low-density amorphous structure of InGaZnO$_4$ at 5.24 grams per cubic centimetre, Zn atom (neighbours O at 1.93, 1.93, 1.95 and 2.17 Å; nearest metal Ga at 2.85 Å; 2.53 Å from the defect) at interstitial H (charge +1; as a hydroxyl; nearest metals Ga at 2.5 Å, Zn at 2.5 Å, Zn at 2.9 Å, In at 3.1 Å and In at 3.4 Å)
functional: r²SCAN
remark: not checked against measurements; a learned potential made the glass; without the cell's charged background, about 0.2 eV higher per unit of positive charge; with the core hole its sign may differ
initial-state Zn 1s binding-energy shift (relative to its element's mean in the defect-free film): 0.39 eV
initial-state Zn 1s binding-energy shift (relative to the same atom without the defect): -0.41 eV